Simulation summary

Q: What does PET-OMAD-S (machine-learned potential) give for a neutral titanium vacancy (site 1 of 3) in trigonal Nb3Ti3Hf2C4 in P3m1 (48-atom cell, chemical potentials of the pure elements)?
A: The defect formation energy is 4.76 eV.

Task: estimate the r2SCAN meta-GGA result for a two-dimensional crystal of NiFe2Te2.
Answer: D(E) averaged from about 0.4 eV below to about 0.4 eV above EF 0.608 states/eV per atom, spin polarisation near the Fermi level -27.62 % and largest local spin magnetic moment μ_spin 3.140 μB

Q: What does r²SCAN+rVV10 give for SnBiSbTe4 in P2/m?
A: The lattice parameter a is 7.592 angstrom, the unit cell dimension b is 4.370 angstrom, the length of lattice vector c is 14.30 angstrom, the ρ is 6.822 g cm⁻³, the ⟨dNN⟩ is 3.061 angstrom and the lattice angle β of the conventional cell is 100.1 degrees.

Q: What does r2SCAN meta-GGA give for orthorhombic Pd4Ca4AsP3 in Fmm2?
A: The ΔHf is -1.11 eV per atom.